Computed values

At the r²SCAN level, an In atom (bonded to 5 O and 1 H; to 6 O without the defect; 2.02 Å from the defect) at an O vacancy holding one H (charge +1; as H on metal; the missing O was bonded to 2 In and 1 Ga; nearest metals Ga at 1.9 Å, In at 2.0 Å, In at 2.4 Å, Ga at 3.3 Å and Zn at 3.4 Å) in InGaZnO4 (amorphous, quench rate = 3 K/ps) (remark: such values missed their lab check, which had only other elements; a learned potential made the glass) shows a ¹¹⁵In nuclear quadrupole coupling constant (C_Q) of -154 MHz and a quadrupole asymmetry parameter η of 0.76.
At the HSE06 on r2SCAN geometries level, an In atom (bonded to 4 O at 2.00 to 2.10 Å) in amorphous phase of In-Ga-Zn-O with 3:1:2 cation stoichiometry (quenched structure 5, no defects) (remark: such values missed their lab check, which had only other elements; a learned potential made the glass) shows a ¹¹⁵In nuclear quadrupole coupling constant (C_Q) of 252 MHz.